DFT results

Calculations on an O atom (bonded to 2 In and 1 Ga; 2.63 Å from the defect) at interstitial H (charge -1; as a hydroxyl; nearest metals Ga at 2.4 Å, In at 2.5 Å, In at 2.6 Å, Ga at 2.6 Å and Ga at 2.8 Å) in indium gallium oxide (amorphous, 1 In per 1 Ga) with r2SCAN meta-GGA (remark: such values missed their lab check; a learned potential made the glass; it may ionize in a larger cell; metals trap two of the electrons, and in HSE06 such forms are almost never as stable as charge +1; includes a lasting rearrangement of the glass) yield a ¹⁷O quadrupole coupling constant (C_Q) of 3.03 MHz and an EFG asymmetry parameter η of 0.63.
Calculations on an O atom (bonded to 3 In and 1 Zn; 3.70 Å from the defect) at an O vacancy holding one H (charge +1; as H on metal; the missing O was bonded to 3 In and 1 Ga; nearest metals In at 2.3 Å, In at 2.4 Å, Ga at 2.4 Å, In at 2.5 Å and Ga at 2.8 Å) in amorphous In-Ga-Zn-O (In:Ga:Zn = 2:3:1) with LAK on r2SCAN geometries (remark: such values missed their lab check; a learned potential made the glass) yield a ¹⁷O quadrupole coupling constant (C_Q) of -1.25 MHz.
Calculations on an O atom (bonded to 1 In, 1 Ga and 2 Zn; 3.31 Å from the defect) at an O vacancy holding two H (charge +2; as one H on metal and a hydroxyl; the missing O was bonded to 1 In and 2 Zn; nearest metals Zn at 1.9 Å, Zn at 2.0 Å, In at 2.1 Å, In at 3.3 Å and Ga at 3.4 Å) in amorphous In-Ga-Zn-O (In:Ga:Zn = 3:1:2) with LAK on r2SCAN geometries (remark: such values missed their lab check; a learned potential made the glass) yield a ¹⁷O quadrupole coupling constant (C_Q) of 1.59 MHz.
Calculations on an O atom (bonded to 4 In; to 4 In and 1 Zn without the defect; 3.99 Å from the defect) at an O vacancy with one H 2.1 Å away (charge -1; as H on metal; the missing O was bonded to 1 Ga and 3 Zn; the metals nearest to the vacant site are Ga at 1.7 Å, Zn at 1.8 Å, Zn at 2.0 Å, Zn at 2.6 Å and Zn at 2.7 Å) in melt-quenched amorphous InGaZnO₄ (quench rate 270 K/ps) with HSE06 on r2SCAN geometries (remark: such values missed their lab check; a learned potential made the glass; it may ionize in a larger cell; metals trap two of the electrons, and in HSE06 such forms are almost never as stable as charge +1; includes a lasting rearrangement of the glass) yield a ¹⁷O quadrupole coupling constant (C_Q) of 5.40 MHz.